Compound	Space group	Method	Result
HfNF	#14	the study of doping limits (r2SCAN, against HSE06's band edges)	p-type pinning level E_pin − E_VBM 1.06 eV
CdAl₄Sb₄S	#8	the study of doping limits (r2SCAN, against HSE06's band edges)	p-type pinning level E_pin − E_VBM -0.34 eV; n-type pinning energy below the CBM 0.69 eV
CuAu-ordered CuInTe2	P-4m2	the study of doping limits (r2SCAN, against HSE06's band edges)	p-type pinning level E_pin − E_VBM -0.21 eV; n-type pinning energy below the CBM 0.029 eV
tin sesquioxide	#148	the study of doping limits (r2SCAN+rVV10, against HSE06's band edges)	p-type pinning level E_pin − E_VBM 0.37 eV